At the PBE0-D3(BJ)/SMD//B3LYP-D4 with 12 explicit outer waters level, the loss of H⁺ from C5H8O2 to give C5H7O2⁻ in water (ligand, in any protonation state: acetylacetonate) (remark: the method's mean absolute error on like measurements is 1.6 log units) shows an acid dissociation constant (pKa) at 25 °C of 6.7.
According to ωB97M-V/C-PCM//B3LYP-D4 with no outer waters and a literature proton hydration energy, [Fe(C6H5N3)(H2O)5]²⁺(aq) ⇌ [Fe(C6H4N3)(H2O)5]⁺(aq) + H⁺(aq) (ligand, in any protonation state: benzotriazole) (remark: the same calculation in ωB97M-V/SMD missed its lab check) has an acid dissociation constant (pKa) at 25 °C of 2.5.
At the ωB97M-V/SMD//B3LYP-D4 with no outer waters and a literature proton hydration energy level, the aqueous equilibrium [YCl2(H2O)6]⁺ ⇌ [YCl2(OH)(H2O)4] + H2O + H⁺ (remark: this method missed its lab check; the method's mean absolute error on like measurements is 4.1 log units) shows an acid dissociation constant (pKa) at 25 °C of 8.0 and a standard free energy of reaction (ΔG°_r, 25 °C) of 45.6 kJ/mol.
According to PBE0-D3(BJ)/SMD//B3LYP-D4 with 12 explicit outer waters, [Mg(H2O)6]²⁺(aq) ⇌ [Mg(OH)(H2O)5]⁺(aq) + H⁺(aq) (remark: the same calculation in ωB97M-V/SMD missed its lab check; the method's mean absolute error on like measurements is 2.2 log units) has an acid dissociation constant (pKa) at 25 °C of 7.5.
According to PBE0-D3(BJ)/SMD//B3LYP-D4 with no outer waters and a literature proton hydration energy, the aqueous equilibrium [TiCl(OH)3(H2O)2] ⇌ [TiCl(OH)4]⁻ + H2O + H⁺ (remark: the same calculation in ωB97M-V/SMD missed its lab check; the method's mean absolute error on like measurements is 4.1 log units) has an acid dissociation constant (pKa) at 25 °C of 3.6.
At the PBE0-D3(BJ)/SMD//B3LYP-D4 with no outer waters and a literature proton hydration energy level, the dissociation of [CuF3(H2O)]⁻ into [CuF3(OH)]²⁻ and H⁺ in water (remark: the same calculation in ωB97M-V/SMD missed its lab check; the method's mean absolute error on like measurements is 4.1 log units) shows an acid dissociation constant (pKa) at 25 °C of 15.3.
At the LC-ωPBE-D3(BJ)/SMD//B3LYP-D4 with no outer waters and a literature proton hydration energy level, the dissociation of [WO3(OH)]⁻ into [WO4]²⁻ and H⁺ in water (remark: the same calculation in ωB97M-V/SMD missed its lab check; the method's mean absolute error on like measurements is 4.1 log units) shows an acid dissociation constant (pKa) at 25 °C of 10.9.
At the PBE0-D3(BJ)/SMD//B3LYP-D4 with 12 explicit outer waters level, the equilibrium [Ge(C2H3O2)(OH)4]⁻(aq) + H2O ⇌ [Ge(C2H3O2)(OH)5]²⁻(aq) + H⁺(aq) (ligand, in any protonation state: acetate) (remark: the same calculation in ωB97M-V/SMD missed its lab check; the method's mean absolute error on like measurements is 2.2 log units) shows an acid dissociation constant (pKa) at 25 °C of 10.4.
At the PBE0-D3(BJ)/SMD//B3LYP-D4 with no outer waters and a literature proton hydration energy level, the aqueous equilibrium C5H10NO2⁺ ⇌ C5H9NO2 + H⁺ (ligand, in any protonation state: L-prolinate) (remark: the same calculation in ωB97M-V/SMD missed its lab check; the method's mean absolute error on like measurements is 3.8 log units) shows an acid dissociation constant (pKa) at 25 °C of 2.7.
At the DLPNO-CCSD(T)/CBS//B3LYP-D4 plus ωB97M-V/SMD solvation with no outer waters and a literature proton hydration energy level, the equilibrium [WOF5]⁻(aq) + H2O ⇌ [WOF5(OH)]²⁻(aq) + H⁺(aq) (remark: the same calculation in ωB97M-V/SMD missed its lab check; the method's mean absolute error on like measurements is 4.4 log units) shows an acid dissociation constant (pKa) at 25 °C of 14.1.
At the DLPNO-CCSD(T)/CBS//B3LYP-D4 plus ωB97M-V/SMD solvation with no outer waters and a literature proton hydration energy level, the aqueous equilibrium [SbF3(OH)]⁻ + H2O ⇌ [SbF3(OH)2]²⁻ + H⁺ (remark: the same calculation in ωB97M-V/SMD missed its lab check; the method's mean absolute error on like measurements is 4.4 log units) shows an acid dissociation constant (pKa) at 25 °C of 22.4.
According to ωB97M-V/SMD//B3LYP-D4 with no outer waters and a literature proton hydration energy, the aqueous equilibrium [Ir(OH)5(H2O)]²⁻ ⇌ [Ir(OH)6]³⁻ + H⁺ (remark: this method missed its lab check; the method's mean absolute error on like measurements is 4.1 log units) has an acid dissociation constant (pKa) at 25 °C of 15.6 and a standard free energy of reaction (ΔG°_r, 25 °C) of 89.1 kJ/mol.
At the r2SCAN-D4/SMD//B3LYP-D4 with no outer waters and a literature proton hydration energy level, [Ru(HSO4)(H2O)5]²⁺(aq) ⇌ [Ru(SO4)(H2O)5]⁺(aq) + H⁺(aq) (ligand, in any protonation state: sulfate) (remark: the same calculation in ωB97M-V/SMD missed its lab check; the method's mean absolute error on like measurements is 4.0 log units) shows an acid dissociation constant (pKa) at 25 °C of -11.3.
According to PBE0-D3(BJ)/SMD//B3LYP-D4 with 12 explicit outer waters, the deprotonation of [AuCl3(H2O)] to [AuCl3(OH)]⁻ and H⁺ in aqueous solution (remark: the same calculation in ωB97M-V/SMD missed its lab check; the method's mean absolute error on like measurements is 2.2 log units) has an acid dissociation constant (pKa) at 25 °C of 0.2.
At the r2SCAN-D4/SMD//B3LYP-D4 with 12 explicit outer waters level, the loss of H⁺ from C5H2F6O2 to give C5HF6O2⁻ in water (ligand, in any protonation state: hexafluoroacetylacetonate) (remark: the method's mean absolute error on like measurements is 2.0 log units) shows an acid dissociation constant (pKa) at 25 °C of -3.8.
According to ωB97M-V/SMD//B3LYP-D4 with no outer waters and a literature proton hydration energy, [Ce(HO2)(H2O)6]²⁺(aq) ⇌ [Ce(HO2)(OH)(H2O)5]⁺(aq) + H⁺(aq) (ligand, in any protonation state: peroxide) (remark: this method missed its lab check; the method's mean absolute error on like measurements is 4.1 log units) has an acid dissociation constant (pKa) at 25 °C of 9.6 and a standard free energy of reaction (ΔG°_r, 25 °C) of 54.6 kJ/mol.
At the r2SCAN-D4/SMD//B3LYP-D4 with 12 explicit outer waters level, the dissociation of [RuF4(H2O)2]⁻ into [RuF4(OH)(H2O)]²⁻ and H⁺ in water (remark: the same calculation in ωB97M-V/SMD missed its lab check; the method's mean absolute error on like measurements is 2.6 log units) shows an acid dissociation constant (pKa) at 25 °C of 5.7.
At the r2SCAN-D4/SMD//B3LYP-D4 with 12 explicit outer waters level, H⁺ release from aqueous [Sn(OH)3(H2O)3]⁺ to form dissolved [Sn(OH)4(H2O)2] (remark: the same calculation in ωB97M-V/SMD missed its lab check; the method's mean absolute error on like measurements is 2.6 log units; a structure keeps a stray imaginary mode) shows an acid dissociation constant (pKa) at 25 °C of 2.9.
According to ωB97M-V/C-PCM//B3LYP-D4 with no outer waters and a literature proton hydration energy, the deprotonation of [AsO(OH)3] to [AsO2(OH)2]⁻ and H⁺ in aqueous solution (remark: the same calculation in ωB97M-V/SMD missed its lab check) has an acid dissociation constant (pKa) at 25 °C of 2.7.
At the PBE0-D3(BJ)/SMD//B3LYP-D4 with no outer waters and a literature proton hydration energy level, the aqueous equilibrium [In(C10H12N2O8)(H2O)2]⁻ ⇌ [In(C10H12N2O8)(OH)]²⁻ + H2O + H⁺ (ligand, in any protonation state: ethylenediaminetetraacetate) (remark: the same calculation in ωB97M-V/SMD missed its lab check; the method's mean absolute error on like measurements is 4.1 log units) shows an acid dissociation constant (pKa) at 25 °C of 7.8.
According to ωB97M-V/SMD//B3LYP-D4 with no outer waters and a literature proton hydration energy, C4H6NO4⁻ = C4H5NO4²⁻ + H⁺ in water (ligand, in any protonation state: L-aspartate) (remark: this method missed its lab check; the method's mean absolute error on like measurements is 3.0 log units) has an acid dissociation constant (pKa) at 25 °C of 11.4 and a standard free energy of reaction (ΔG°_r, 25 °C) of 65.0 kJ/mol.
According to r2SCAN-D4/SMD//B3LYP-D4 with no outer waters and a literature proton hydration energy, the aqueous equilibrium [HfCl(OH)3(H2O)2] ⇌ [HfCl(OH)4(H2O)]⁻ + H⁺ (remark: the same calculation in ωB97M-V/SMD missed its lab check; the method's mean absolute error on like measurements is 4.0 log units) has an acid dissociation constant (pKa) at 25 °C of 7.2.
According to ωB97M-V/C-PCM//B3LYP-D4 with no outer waters and a literature proton hydration energy, the acid dissociation equilibrium [CeCl(H2O)7]³⁺ ⇌ [CeCl(OH)(H2O)6]²⁺ + H⁺ in water (remark: the same calculation in ωB97M-V/SMD missed its lab check) has an acid dissociation constant (pKa) at 25 °C of -18.4.
At the LC-ωPBE-D3(BJ)/SMD//B3LYP-D4 with no outer waters and a literature proton hydration energy level, the acid dissociation [CuO(H2O)4]⁺(aq) ⇌ [Cu(OH)3(H2O)](aq) + H2O + H⁺(aq) (remark: the same calculation in ωB97M-V/SMD missed its lab check; the method's mean absolute error on like measurements is 4.1 log units) shows an acid dissociation constant (pKa) at 25 °C of 3.3.